DFT results

* fluorinated monoclinic HfO2(-111) with a surface F density of 18.3 × 10¹⁴ cm⁻², Cl atom (bonded to Mo; one of 4 alike) of intact adsorbed MoOCl4, adsorbed at an areal density of 0.76/nm²: r2SCAN ΔSCF on r2SCAN+rVV10 geometries (remark: not checked against measurements; the surface is metastable, as it has a lower form) Cl 2p3/2 binding energy shift relative to Cl bonded to Mo in gas-phase MoOCl4 -1.16 eV, initial-state contribution to the Cl 2p3/2 core-level shift relative to Cl bonded to Mo in gas-phase MoOCl4 -0.28 eV, final-state contribution to the Cl 2p3/2 core-level shift relative to Cl bonded to Mo in gas-phase MoOCl4 -0.88 eV